## Ru(tmm) adsorbed on Ru/Si-terminated CsCl-type RuSi(110), tmm: trimethylenemethane
rev-vdW-DF2 results
remark: this method missed its lab check
ΔEf (vs. Ru(s), CH4(g), H2(g)): 4.47 eV

## amorphous Al2O3 with 7.2 OH/nm², reaction [C6H5O]* + MoCl5 → Cl* + [C6H5O]MoCl4 at a full inhibitor layer of phenol (bound by phenol + OH* → C6H5O* + H2O; 3.6 per nm²), 1.11 nm² cell
rev-vdW-DF2//r2SCAN+rVV10 results
remark: not checked against measurements; one patch of a glass that a learned potential made; the slab has a lower form
reaction energy including product desorption, relative to the separated reactants: 0.54 eV

## low quartz (silica), N_O–N_O complex, charge -1, spin 1/2, about C1 symmetry, nucleus: Si with 2 N at 1.64 to 1.67 Å and 2 O at 1.65 Å, 1.67 Å from the atom with the most spin
DD-PBE0 on HSE06 geometries results
remark: HSE06, which gave the structure, may spread the hole too far; the isotropic part lacks core polarization
A_iso(²⁹Si): 54.0 MHz
²⁹Si anisotropic HFCC A_aniso (A∥ = A_iso + 2A_aniso): 1.67 MHz

## C in Fd-3m, Al on C's site next to B on C's site, in its lowest form at each charge
r2SCAN meta-GGA results
lowest principal value of the force dipole tensor at defect charge q = 0 (positive when it dilates the crystal): 18.9 eV
intermediate principal elastic dipole component, charge 0 (sign convention: positive = expansive): 36.9 eV
largest principal value of the elastic dipole tensor in charge state 0 (positive for lattice expansion): 36.9 eV

## 4-atom Ag cluster on the bare GaN(10-10) surface, lowest form found, unreacted with the surface
DFT (PBEsol) results
remark: the same calculation in r2SCAN+rVV10 missed its lab check
per-atom dissociation energy of the supported cluster into isolated adatoms: 0.72 eV
energy to remove one atom from the cluster as an isolated adatom: 0.96 eV
E_f/atom, referenced to the bulk metal: 0.82 eV
per-atom atomization energy of the supported cluster, to free atoms and the bare surface: 2.27 eV
energy cost of dividing into two surface-bound clusters with 2 and 2 atoms: 0.51 eV

## amorphous InGaZnO_x (In/Ga/Zn molar ratio 1/1/2), Zn atom (neighbours O at 1.97, 1.97 and 1.99 Å; H at 1.65 Å; nearest metal Zn at 2.78 Å; 1.65 Å from the defect) at an O vacancy holding one H (charge -1; as H on metal; the missing O was bonded to 1 In, 1 Ga and 2 Zn; nearest metals Zn at 1.9 Å, Zn at 1.9 Å, In at 2.5 Å, Ga at 2.9 Å and In at 3.4 Å)
LAK on r2SCAN geometries results
remark: such values missed their lab check; a learned potential made the glass; it may ionize in a larger cell; metals trap two of the electrons, and in HSE06 such forms are almost never as stable as charge +1; includes a lasting rearrangement of the glass
⁶⁷Zn quadrupole coupling C_Q (eQV_zz/h): 24.9 MHz
quadrupole asymmetry parameter η: 0.01

## initially clean InP(110) after adsorption of 2.7 Cl atoms per nm², 1.47 nm² cell
r2SCAN+rVV10 results
remark: a rebuilt layer, which a real surface needn't reach; from a provisional projection
baseline mean ICOHP per surviving In–P back bond, prior to modification, surface In that goes on to bond 1 added Cl: -4.71 eV
post-modification mean ICOHP of surviving back bonds to P at surface In bonded to 1 added Cl: -4.49 eV

## clean W(110), MoCl5 adsorbed on a full inhibitor layer of butylphosphonic acid (bound by BuPO3H2 → PC4H10O3* + ½ H2; 5.4 per nm²), less one molecule per cell,, 1.48 nm² cell, gas at 10 Pa
transition-state theory on optB88-vdW//r2SCAN+rVV10 results
remark: not checked against measurements; the adsorbed precursor is ionized, so this holds only at about one per cell; the reference layer relaxed to a lower form; with estimated vibrations
log10 of the fractional coverage of physisorbed or chemisorbed intact molecules in equilibrium with the gas at 400 °C, not counting reactions: 0.0

## e + ZrCl2Br → Br + ZrCl2+ + 2e (dissociative ionization, gas phase)
r2SCAN-D4//ωB97X-D3(BJ) results
remark: not checked against measurements
0 K thermochemical threshold energy: 11.85 eV

## Al(CH3)3(ads) → Al(CH3)2(ads) + CH3(ads) on Rh(111)
harmonic transition-state theory on optB88-vdW//rev-vdW-DF2 results
remark: the same calculation in rev-vdW-DF2 missed its lab check on barriers
log₁₀ of the forward rate constant kf (s⁻¹) at 200 °C: 12.2
log₁₀ of the forward rate constant kf (s⁻¹) at 300 °C: 12.2
log₁₀ of the forward rate constant kf (s⁻¹) at 400 °C: 12.2
common logarithm of the rate constant of the back reaction in s⁻¹ per site, at 300 °C and unit coverages: 10.3
common logarithm of the reaction probability per molecule striking the surface from the gas at 300 °C: 0.0

## the gas-phase reaction Ge(OEt)4 → Ge(OEt)3 + OEt
a collision-limit estimate on ωB97M(2)//PBE0-D3(BJ) results
remark: not checked against measurements
log10 of an upper bound on the high-pressure rate constant in s⁻¹ at 200 °C: -21.7
log10 of an upper bound on the high-pressure rate constant in s⁻¹ at 300 °C: -14.2
log10 of an upper bound on the high-pressure rate constant in s⁻¹ at 400 °C: -8.9

## monoclinic HfO2 in P21/c, interstitial Mo, net spin 0 μB at charge 0 and 1 μB at charge -1, in a metastable form at charge 0
DD-r2SCAN results
remark: a lower electronic state was found; such values missed their lab check
reorganisation energy λ for q = 0, starting at the q = -1 equilibrium geometry: 1.08 eV
Huang–Rhys factor on the q = 0 potential energy surface, starting from the q = -1 structure: 37
effective phonon frequency ħΩ for charge state 0 in the 0/-1 configuration coordinate diagram: 24 meV
reorganisation energy λ for q = -1, starting at the q = 0 equilibrium geometry: 1.25 eV
Huang–Rhys factor on the q = -1 potential energy surface, starting from the q = 0 structure: 52
effective phonon frequency ħΩ for charge state -1 in the 0/-1 configuration coordinate diagram: 20 meV

## one Mg atom on free-standing monolayer 1T-SnS2 with one S vacancy in the upper face, where it lands from below
r2SCAN+rVV10 results
net atomic charge of Mg from Bader analysis: 1.67 e
atomic moment of magnesium by Hirshfeld analysis: 0.00 Bohr magnetons
total magnetization: 0 Bohr magnetons
minimum Mg–S distance: 2.33 Å
minimum Mg–Sn distance: 2.98 Å

## C occupying an interstitial site at the CsCl-type NiAl Σ5 (210)/[001] symmetric tilt grain boundary, 1.36 solute atoms per nm²
RPBE results
remark: not checked against measurements
segregation energy at the most favorable site relative to the corresponding bulk NiAl site, negative if segregating: -1.57 eV

## the transition state of the gas-phase protolysis SiHCl3 + N2H4 → SiHCl2NHNH2 + HCl, singlet path
ωB97X-D3(BJ) results
r(H–Cl) for the bond being formed: 1.75 Å
Mayer bond order between the bond-forming H and Cl atoms: 0.38

## SiH4* → SiH3* + H* on Mo(110) precovered with 2.9 (CH3)3CN/nm², 1.75 nm² cell
harmonic transition-state theory on r2SCAN+rVV10//rev-vdW-DF2 results
remark: the same calculation in rev-vdW-DF2 missed its lab check on clean surfaces' barriers
log10 of the unblocked reaction probability per gas-surface encounter at 300 °C (no blocking by the layer): 0.0

## dimerized Si(100) slab (2×1 reconstruction, one terminal H per dimer atom), band of the bend of SiH bonded to three Si (2 modes per cell) at the reacting site before the step Si-H* + AlMe3 → Si-AlMe2* + CH4, 1.2 nm² cell
DFT (PBEsol) results
remark: not checked against measurements
integrated IR absorption intensity per cell, polarised along the surface normal: 0.2 km/mol

## Ni substituting for Te in free-standing monolayer 2H-MoTe2
HSE06 hybrid DFT results
remark: a hybrid suits the metal reservoir poorly; a lower bound, as the guest's own compounds aren't counted; not checked against measurements
ΔEf, neutral charge state, Mo-rich, Ni supplied by fcc Ni: 2.19 eV
ΔEf, neutral charge state, Te-rich, Ni supplied by fcc Ni: 2.69 eV

## Pd5MgP in P4/mmm, #123, (111) top surface, current in that plane and perpendicular to [1-10], single crystal with fully diffuse surfaces
r2SCAN + a Boltzmann size-effect model results
remark: not checked against measurements; its bulk resistivity comes from a calculation that missed its lab check
resistivity of a 5 nm wide square wire at 295 K: 35.0 uOhm cm
resistivity of a 10 nm wide square wire at 295 K: 22.1 uOhm cm
resistivity of a 20 nm wide square wire at 295 K: 15.6 uOhm cm

## isolated system of one neutral hydrogen atom and one neutral zirconium atom, lowest electronic state found, the interaction energy over the bare nuclei's repulsion
scalar-relativistic r2SCAN results
remark: not checked against measurements
Coulomb screening factor for atoms 0.25 Å apart: 0.230
Coulomb screening factor for atoms 0.3 Å apart: 0.191
Coulomb screening factor for atoms 0.35 Å apart: 0.161

## gaseous WHF, name: fluorohydridotungsten
ωB97X-D3(BJ) results
harmonic frequency ω_1 (of 3 modes, lowest first): 492 cm⁻¹
harmonic frequency ω_2 (of 3 modes, lowest first): 657 cm⁻¹
harmonic frequency ω_3 (of 3 modes, lowest first): 1953 cm⁻¹

## an extra F atom in amorphous TaN, mean over cells, without zero-point energy
RPBE on rescaled r2SCAN geometries results
remark: not checked against measurements; a learned potential made the glass
solution energy per atom at the energetically most favourable site, relative to F2(g): -3.30 eV

## reaction Al(CH3CH(CH2)CH3)(Cp)* → Al(Cp)* + CH3CH(CH2)CH3* on Al-terminated Al3Ti(110)
optB88-vdW//rev-vdW-DF2 results
remark: the same calculation in rev-vdW-DF2 missed its lab check; no saddle, as the path falls straight to the products
maximum energy along the proposed reaction path, relative to the adsorbed reactant: 0.07 eV

## substitutional Sb at the Ti site 4.2 Å below the Al-terminated γ-TiAl(110) surface, indices of the four-atom cell
RPBE on rescaled rev-vdW-DF2 geometries results
remark: the same calculation in rev-vdW-DF2 missed its lab check on pure metals
substitution energy of Sb for Ti (Sb referenced to gas-phase SbH3 minus 3/2 H2, Ti to solid Ti): 0.01 eV

## non-crystalline InGaZnO4, Ga atom (with a share of the trapped electrons; neighbours O at 1.87, 1.90 and 1.93 Å; nearest metal Zn at 2.62 Å; 1.82 Å from the defect) at an O vacancy (charge 0; the missing O was bonded to 1 Ga and 3 Zn; nearest metals Zn at 1.7 Å, Zn at 1.8 Å, Ga at 1.8 Å, Zn at 2.6 Å and In at 3.4 Å)
r2SCAN meta-GGA results
remark: not checked against measurements; a learned potential made the glass; with the core hole its sign may differ
initial-state contribution to the Ga 1s binding energy shift from the average over Ga atoms in the defect-free film: 0.25 eV
Ga 1s binding energy shift without final-state effects, relative to the same atom in the absence of the defect: 0.15 eV

## Cu atom occupying an Ta site in amorphous Ta50Si20N30, mean over sites
r2SCAN meta-GGA results
remark: not checked against measurements; a learned potential made the glass; sites were chosen for an easy hop of the host's atom
energy gained on bringing a Ta vacancy from far away to a neighbouring site: 0.15 eV

## m-zirconium dioxide, Ga_Zr, charge -1
r2SCAN meta-GGA results
remark: such values missed their lab check, which had only other elements
Zr 3d initial-state CLS (binding-energy scale, perfect-crystal reference) of one atom at a distance of 3.2 Å from the defect centre: -0.28 eV
Zr 3d core-electron binding energy shift ΔCEBE referenced to defect-free bulk (initial-state model, mean of 2 atoms at a distance of 3.4 Å from the defect centre): -0.21 eV
initial-state Zr 3d core-level shift (CLS, binding-energy scale) from the perfect lattice for one atom in the shell 3.5 Å from the defect center, ranked 3rd of the shell's 3 site classes by decreasing value: -0.36 eV
initial-state ΔEB(Zr 3d) w.r.t. perfect crystal (one atom at r = 3.5 Å from defect center, 2nd highest value of 3 site types at this r): -0.27 eV
initial-state Zr 3d core-level binding-energy shift relative to the perfect crystal (single atom 3.5 Å from the defect center, highest value among 3 inequivalent sites at that distance): -0.18 eV
Zr 3d initial-state CLS (binding-energy scale, perfect-crystal reference) of one atom at a distance of 3.7 Å from the defect centre: -0.33 eV

## platinum silicide (PtSi) in Pnma, #62, random distribution of Si on the Pt sublattice, 12.0 per 100 lattice sites, or 24% of the Pt sites
DFT (PBEsol) results
remark: the perfect host distorts too; the lattice partly rebuilt itself on relaxing; a cell changed shape, which a film might not allow; not fully relaxed
smallest nearest-neighbour separation between platinum atoms: 2.69 Å
smallest separation between any platinum atom and its nearest silicon neighbour: 2.32 Å
smallest nearest-neighbour separation between silicon atoms: 2.29 Å

## interstitial H near the interface of amorphous HfO2 on amorphous InGaZn4O7, 5.8 Å into the amorphous HfO2 from interface 2, bonded to 1 O at charge +1, bonded to 2 Hf at charge -1
r2SCAN meta-GGA results
remark: one site in one model; a metastable level in HSE06; the same calculation in HSE06 missed its lab check
(0/-1) charge transition level above the VBM of amorphous InGaZn4O7: 1.27 eV

## amorphous InZnO_x (In/Zn = 1/1), In atom (bonded to 6 O; 3.90 Å from the defect) at interstitial H (charge -1; as H on metal; nearest metals In at 1.7 Å, In at 1.9 Å, In at 2.7 Å, In at 2.8 Å and In at 3.4 Å)
r2SCAN meta-GGA results
remark: such values missed their lab check, which had only other elements; a learned potential made the glass; usually not the lowest form at this charge
C_Q(¹¹⁵In): -179 MHz
quadrupole asymmetry parameter η: 0.33

## free-standing Hf0.5Zr0.5O2 slab (parent phase: monoclinic P21/c, orientation: (-101), cation layers: 8), Hf and Zr in alternate planes, with 1 × (O added as a peroxide) on each face per 35 Å² cell
HSE06 on r2SCAN+rVV10 geometries results
remark: not checked against measurements
surface energy (mean of both faces, relative to the crystal and free O2 at 0 K): 1.5 J/m²
ΔE vs. bulk m-phase (P21/c) and free O2 at 0 K: 404.3 meV per cation
chemisorption energy per O from O2 as a peroxo species on the bare film (negative when favoured): 0.149 eV
absolute vacuum-level difference between the two surfaces: 1.26 eV
ionisation energy change ΔIE from the bare film (bulk band-edge reference, two-face average): 1.09 eV

## one Ca atom on free-standing pristine monolayer InSe
r2SCAN+rVV10 results
remark: not checked against measurements; may not be converged
Eb for penetration through the sheet, from the most stable site: 2.17 eV